Calculations on substitutional W at the Al site of the Σ5 (310)[001] symmetric tilt grain boundary in CsCl-type IrAl (areal solute density 1/0.85 nm⁻²) with r2SCAN (remark: not checked against measurements) yield a solute segregation energy to the energetically preferred site from a substitutional site in bulk IrAl (negative if bound) of -2.44 eV.